Calculated properties

Task: estimate the r2SCAN+rVV10 result for VTaNbC3 in P-3m1, trigonal.
Answer: atomic volume 10.4 Å3/atom

Q: What does r2SCAN+D4 give for In4P3Sb in Amm2, orthorhombic ((100) plane strained biaxially by -0.75%)?
A: The atomic volume is 27.4 Å3/atom.

Q: What does r2SCAN+D3(BJ)-ATM give for LaGaOS2 in Pbcm?
A: The atomic volume is 18.4 Å3/atom.

Task: estimate the WC result for Mg2CdZnTe4 in P-4m2, tetragonal ((110) plane strained biaxially by +2%).
Answer: atomic volume 33.0 Å3/atom

Q: What does rMS-RPBEl give for InGa5Sb6 in R3, rhombohedral ((0001) plane strained biaxially by +2%)?
A: The atomic volume is 31.4 Å3/atom.

Task: estimate the HISS result for CsAu2PSe4 in I222, orthorhombic (at 1.5 GPa).
Answer: atomic volume 29.1 Å3/atom

Q: What does mBEEF give for Fr5HCl4 in I4/m, tetragonal?
A: The atomic volume is 45.4 Å3/atom.

Task: estimate the r2SCAN result for LaCo2Ga in R-3m, rhombohedral.
Answer: atomic volume 19.5 Å3/atom